Computed values

Compound & Space group & Case & Method & Remark & Result \\
\hline
CdPbP2 & I-42d & - & DFT (r2SCAN) & - & enthalpy of formation 0.0 eV/atom \\
K2CdGeS4 & I-4 & - & DFT (PBEsol) & - & average volume per atom 26 Å³ per atom \\
GaAl$_{3}$P$_{2}$As$_{2}$ & Amm2 & +1.6% strain along [100], no Poisson relaxation & DFT (r2SCAN) & - & calculated band-gap energy 1.6 eV \\
LaNa$_{2}$CsBr$_{6}$ & R3 & - & PET-OMat-S (machine-learned potential) & - & enthalpy of formation -1.9 eV/atom \\
Al$_{3}$In$_{2}$Sb$_{5}$ & R3m & - & DFT (r2SCAN) & - & average volume per atom 32 Å³ per atom \\
ZnNa$_{2}$SiS$_{4}$ & I-4 & - & hybrid DFT (HSE06) & - & calculated direct gap E$_{g}$,dir 4.446 eV \\
ZnCu$_{2}$SiSe$_{2}$Te$_{2}$ & Fmm2 & - & evGW@r²SCAN & - & calculated direct gap E$_{g}$,dir 0.869 eV \\
Sn$_{2}$Pr$_{2}$O$_{5}$S$_{2}$ & I4/mmm & - & DFT (PBEsol) & - & calculated density 5.955 g/cm^3; mean nearest-neighbour distance 2.260 Å; a 3.925 Å; c-axis lattice parameter 24.02 Å; mean distance between the tin site and the 5 closest atoms 2.038 Å \\
Pb2Zn2Se3Te & R3m & on the lattice of Cd2Zn2Se3Te & PET-OMAD-S (machine-learned potential) & without LO-TO splitting & top zone-centre optical mode 260 1/cm \\
Cd$_{2}$BaGe$_{2}$ & I4/mmm & - & DFT (PBEsol) & doubtful & ρλ along the c-axis 21.09 10⁻¹⁶ Ω m² \\
Sb$_{3}$AlN$_{3}$P & P3m1 & in the unit cell of In$_{3}$AlN$_{3}$P & DFT (PBEsol) & - & electronic DOS in a window of about ±0.2 eV centered on the Fermi energy 0.329 states/eV per atom \\
Zn$_{3}$Mg$_{2}$O$_{5}$ & I-4m2 & (001)-plane biaxial strain: -2% & PET-OMat-S+D3(BJ) (machine-learned potential) & - & strain energy 3.441 meV atom⁻¹; direction-averaged in-plane stress σ$_{ip}$ (positive for tension) -2.344 GPa \\
VTiB$_{4}$ & Immm & - & hybrid DFT (HSE06) & - & enthalpy of formation -1.0 eV/atom \\
TlNO$_{3}$ & R3m & - & TASK & doubtful & hole conductivity effective mass (directional harmonic mean) 3.989 m_e \\
InAl3AsPSb2 & Cm & - & DFT (PBEsol) & - & hole conductivity effective mass (directional harmonic mean) 0.203 m_e; Hill-averaged shear modulus G$_{H}$ 29.78 GPa; modulus of elasticity (Hill average) 76.64 GPa; highest Γ-point phonon frequency of the simulation cell 375.0 1/cm; excess enthalpy over a mechanical mixture of Cm InAl$_{3}$As$_{2}$Sb$_{2}$ and Cm InAl$_{3}$P$_{2}$Sb$_{2}$ 5.004 meV atom⁻¹; ν$_{VRH}$ 0.287 \\
Al$_{3}$PtLa & I4mm & in the unit cell of SrPtAl$_{3}$ & DFT (r2SCAN) & - & room-temperature resistivity 27 micro-ohm cm \\
SnCdCu$_{2}$Se$_{2}$S$_{2}$ & Fmm2 & - & hybrid DFT (HSE06) & - & average electron effective mass 0.12 m_e \\
RbNaAg4Au2S4 & C2/m & - & DFT (PBEsol) & - & isotropic aggregate V$_{S}$ 1.113 km s⁻¹; Debye temperature from elastic constants 125.7 K \\
HfLi$_{2}$K$_{2}$Te$_{4}$ & C222 & - & optB88-vdW & - & enthalpy of formation -1.1 eV/atom \\
MgLiCsTe$_{2}$ & C2/m & - & DFT (r2SCAN) & - & average volume per atom 35 Å³ per atom \\
AlNiCrTi & F-43m & -1.2% uniaxial strain parallel to [001] & DFT (r2SCAN) & - & magnetic moment per atom 1.2 Bohr magnetons per atom \\
Cr5Pb & Cmmm & on the lattice of V5Pb & DFT (r2SCAN) & doubtful & lowest optical phonon frequency at Γ (imaginary shown as negative) 81.22 1/cm \\
LaCsTeSe & R3m & - & DFT (PBEsol) & - & average volume per atom 38 Å³ per atom \\
Ta$_{2}$W$_{2}$S$_{7}$Se & P3m1 & - & r²SCAN+D3(BJ) & - & calculated density 7.520 g/cm^3; mean nearest-neighbour distance 2.444 Å; a 3.259 Å; c-axis lattice parameter 24.80 Å; mean distance between the tantalum site and the 6 closest atoms 2.475 Å \\
BiIrLaO$_{6}$ & P312 & - & DFT (r2SCAN) & without LO-TO splitting & top zone-centre optical mode 675 1/cm \\
Li$_{3}$SbSe$_{4}$ & I-42m & - & DFT (PBEsol) & without LO-TO splitting & top zone-centre optical mode 372 1/cm \\
Al$_{4}$GaIr$_{5}$ & P4/mmm & - & DFT (PBEsol) & - & elastic stiffness constant C$_{33}$ 350.9 GPa; elastic stiffness constant C$_{44}$ 117.7 GPa; ν$_{VRH}$ 0.329; aggregate compressional wave velocity V$_{P}$ 5.146 km s⁻¹; isotropic aggregate V$_{S}$ 2.600 km s⁻¹; Debye temperature from elastic constants 365.1 K \\
ZnCdMg$_{2}$Se$_{4}$ & P-42m & - & DFT (PBEsol) & - & hole conductivity effective mass (directional harmonic mean) 0.429 m_e; Hill-averaged shear modulus G$_{H}$ 17.40 GPa; modulus of elasticity (Hill average) 47.00 GPa; elastic stiffness constant C$_{11}$ 66.64 GPa; elastic stiffness constant C$_{12}$ 46.32 GPa \\
ZnVNb$_{6}$ & I4/mmm & - & hybrid DFT (HSE06) & - & calculated band-gap energy 0.0 eV \\
IrSF & P3m1 & at 6 GPa & rVV10 & - & calculated direct gap E$_{g}$,dir 1.805 eV \\
GaInB$_{2}$N$_{4}$ & I-42m & - & DFT (r2SCAN) & - & lowest optical phonon frequency at Γ (imaginary shown as negative) 209.9 1/cm; lattice thermal conductivity at 300 K, averaged over x, y and z 28.57 W/mK; κ$_{lat}$ ⊥ c at 300 K 28.41 W/mK; lattice thermal conductivity κ$_{L}$ along c at 300 K 28.87 W/mK; average κ$_{L}$ at 300 K (isotopically pure) 28.91 W/mK \\
SrPbMo2O8 & I-4 & - & PET-OMat-S (machine-learned potential) & - & average volume per atom 15 Å³ per atom \\